Crystal	Symmetry	System	Functional	Remark	Result
Au2LiNaGe2	Imm2, orthorhombic	-	r2SCAN	-	density of states within about 0.2 eV of the Fermi energy 0.255 states/eV per atom
In4PAs2Sb	Amm2, orthorhombic	-	PBEsol	doubtful: it includes the strain energy of another functional's geometry	ΔHf -0.13 eV atom⁻¹
AlInYN3	C2/m, monoclinic	-	PBEsol	-	volumetric mass density 6.287 g/cm^3; avg. NN distance rNN 2.141 angstrom; length of lattice vector a 14.09 angstrom; lattice constant b 3.281 angstrom; unit-cell edge length c 6.430 angstrom; conventional-cell β 104.2 deg
akimotoite (MgSiO3)	R-3, rhombohedral	-1% biaxial strain in the (0001) plane	mBJ	doubtful	orientationally averaged effective hole mass (harmonic average) 4.088 mₑ
BiPt5Eu	R-3, rhombohedral	-	PBE+U	-	largest single-site spin moment (m_max) 6.690 Bohr magnetons
InAuSb2	P3m1	-	PBE	-	elastic stiffness coefficient c13 40.83 GPa; elastic stiffness coefficient c33 75.44 GPa; elastic stiffness coefficient c44 7.22 GPa; polycrystalline Poisson's ratio ν (Hill average) 0.448; aggregate compressional wave velocity VP 2.645 km s⁻¹; vt (polycrystal) 0.809 km s⁻¹
delafossite RhCuO2	R-3m, rhombohedral	+1.6% uniaxial strain along [1-100], other dimensions held	r2SCAN	-	avg. NN distance rNN 1.894 angstrom; shortest Cu nearest-neighbour distance 1.839 angstrom; d_max from Cu to its first coordination shell 1.839 angstrom
CrZrNbN3	I4mm, tetragonal	-	HSE06	not the ground state	computed electronic band gap 0.00 eV